DFT results

Compound, Symmetry, System, Functional, "Mean lattice thermal conductivity at 600 K by the Boltzmann equation in r2SCAN, with one element's mass changed [W/(m K)]", "Lattice thermal conductivity in its best direction at 600 K by the Boltzmann equation in r2SCAN, with one element's mass changed [W/(m K)]", "Lattice thermal conductivity in its worst direction at 600 K by the Boltzmann equation in r2SCAN, with one element's mass changed [W/(m K)]", "Ratio of the best direction's lattice thermal conductivity to the worst's at 600 K by the Boltzmann equation in r2SCAN, with one element's mass changed", "Mean lattice thermal conductivity with one isotope of each element at 600 K by the Boltzmann equation in r2SCAN, with one element's mass changed [W/(m K)]", "Mean width of the phonons, as a share of their frequency, at 600 K by the Boltzmann equation in r2SCAN, with one element's mass changed [%]"
AcVO4, P21/c, "temperature: 600, mass of: Ac, mass: 138.9", "Boltzmann equation in r2SCAN, with Ac's mass set to 138.9", 1.57, 1.83, 1.41, 1.29, 1.57, 5.30